Calculations on a surface O atom (bonded to Si, and to Si of the adsorbate; 0.5 Å below the adsorbate-free surface's top heavy atom) beside the adsorbed product of the step O-H* + Si(nPr)(OMe)3 → O-Si(nPr)(OMe)2* + MeOH on OH-terminated amorphous SiO2 (4.1 OH nm⁻²) (surface concentration Γ = 0.69 nm⁻²) with r2SCAN+rVV10 (remark: one small patch, and a learned potential made the glass; the surface is metastable, as it has a lower form; the product may have lower forms) yield a bonded O–Si distance of 1.61 angstrom and an O–Si bond length to the adsorbate of 1.62 angstrom.